Computed values

Compound, System, Method, Remark, Result
scission of SiH3CH2CHCH2* into SiH2CH2CHCH2* and H* on the (011) face of IrSi terminated by Si (axes b < a < c), -, optB88-vdW//rev-vdW-DF2, the same calculation in rev-vdW-DF2 missed its lab check; a pose with a barely broken bond is lower; it probably has a faster way to split, reaction barrier measured from the adsorbed reactant 0.38 eV
"bare Ru(0001) versus 4H-SiC(0001), with one OH on each top Si atom", "initial uptake of bis(ethylcyclopentadienyl)ruthenium after the inhibitor aniline (100 Pa; a layer with a one-molecule gap in each cell wherever it stays), precursor at 10 Pa", transition-state theory on r²SCAN+rVV10 (no better than guessing on published processes), "this method missed its lab check on sticking probabilities; first steps on ideal surfaces, not a film's selectivity; this approach missed its lab check on selectivity; uptake on Ru(0001) may be too high; uptake on hydroxylated SiC may be too high", "log10 of the uptake rate ratio, Ru(0001) versus hydroxyl-terminated SiC, 150 °C 31.0; log10 of the uptake rate ratio, Ru(0001) versus hydroxyl-terminated SiC, 250 °C 26.3; log10 of the uptake rate ratio, Ru(0001) versus hydroxyl-terminated SiC, 350 °C 23.0"
"unpassivated, adsorbate-free Si(001) surface, 2×1", "reaction SbH3(g) → SbH2* + H* (dissociative adsorption) at neighbouring atoms of two dimers in one row (bare Ge and bare Ge), 2.36 nm² cell", rev-vdW-DF2//r²SCAN+rVV10, not checked against measurements, E_rxn (product vs. separated reactants) -1.45 eV
WF6 on α-cristobalite SiO2(101) with 4.9 Si-CH3/nm², "coverage 0.61 per nm², intact", r²SCAN+rVV10, "at best metastable, as a reacted form is lower in r2SCAN+rVV10", surface distortion energy 0.02 eV; adsorbate preparation energy 0.00 eV; interaction energy of the strained adsorbate and surface in the distortion/interaction analysis -0.29 eV; nonlocal dispersion contribution to the adsorption energy -0.22 eV
H2S adsorption on the pristine WC(0001) slab with W termination, "coverage 1.14 per nm², intact", r²SCAN+rVV10, "at best metastable, as a reacted form is lower in r2SCAN+rVV10", surface distortion energy 0.08 eV; adsorbate preparation energy 0.03 eV; interaction energy of the strained adsorbate and surface in the distortion/interaction analysis -1.39 eV; nonlocal dispersion contribution to the adsorption energy -0.26 eV; change in zero-point energy upon adsorption 0.10 eV; highest adsorbate harmonic frequency 2388 1/cm
electron-induced loss of a singly charged chlorine cation from gas-phase MoO2Cl(NH2) leaving neutral MoO2(NH2) and 2 free electrons, -, PBE0-D3(BJ)//ωB97X-D3(BJ), not checked against measurements, thermodynamic energy threshold E_thr at 0 K 17.26 eV
"GaN with 8.33% cation-site Nd doping in the layered-hexagonal (h-BN-type) phase, layers held planar", "stress-free, one quasi-random Ga44Nd4N48 cell", r²SCAN+rVV10, -, "Q_Bader(Ga), mean 1.68 e; Q_Bader(Nd), mean 1.89 e; Q_Bader(N), mean -1.70 e"
clean Pt(111), "surface Pt atom (bonded to 9 Pt, and to Cl of the adsorbate; level with the adsorbate-free surface's top heavy atom; one of 4 alike) beside the adsorbed product of the step HfCl4 → HfCl3* + Cl*, coverage 0.94 per nm²", r²SCAN on r²SCAN+rVV10 geometries, the program warned about the relaxation's electronic state; the product may have lower forms, "ground-state QTAIM charge of Pt 0.05 e; Bader charge on Pt in the core-hole state, including the charge of the hole 0.09 e; max–min spread in initial-state Pt 4f7/2 chemical shifts among like atoms 0.11 eV"
ZnO, "migration of the Na interstitial, path: the lowest for long-range travel within one plane, charge +1", DFT (PBEsol), a rival form or path lies close; not checked against measurements, "lowest principal value of the migration dipole tensor, P_saddle − ⟨P_ground⟩ with the ground state averaged over its orientations (positive when it dilates the lattice) 1.5 eV; middle eigenvalue of ΔP = P_saddle − ⟨P_ground state⟩, with ⟨ ⟩ the average over orientations (positive for lattice expansion) 1.6 eV; maximum eigenvalue of the elastic dipole difference P_saddle − ⟨P_gs⟩, with ⟨ ⟩ the average over orientations (positive = expansive) 10.7 eV"
reaction [GeF(OH)4]⁻ + HF ⇌ [GeF2(OH)3]⁻ + H2O in aqueous solution, -, r²SCAN-D4/SMD//B3LYP-D4 with 12 explicit outer waters, "not checked against measurements, and ωB97M-V/SMD's mean absolute error on binding constants is 1.8 log units", log10 equilibrium constant (25 °C) 3.6
gas-phase reaction BMe2Br → BMeBr + Me, -, ωB97M(2)//PBE0-D3(BJ), not checked against measurements, bond dissociation enthalpy at 298 K 443.7 kJ/mol
gas-phase reaction Cu(NEt2) → CuH + EtN=CHMe, -, r²SCAN-D4//PBE0-D3(BJ), not checked against measurements, enthalpy of activation at 298 K (one step) 134.9 kJ/mol